Simulation summary

Crystal; Symmetry; System; Functional; Result
ZnSiAsSb; R3m; -; DFT-PBEsol; enthalpy of formation -0.02 eV per atom
Cu5PdP2As2; Fmm2; -; r2SCAN+rVV10; D(E) averaged from about 0.4 eV below to about 0.4 eV above EF 0.504 states/eV per atom
PbSi2; P3m1; (11-20) surface plane, 4.2 Å film; DFT-PBE; "mean nearest-neighbor separation 2.495 Å; slab thickness between the outermost nuclei 2.983 Å; closest atom–atom distance 2.301 Å"
TaWS2Se2; P-6m2; -; r2SCAN+rVV10; D(E) averaged from about 0.4 eV below to about 0.4 eV above EF 0.338 states/eV per atom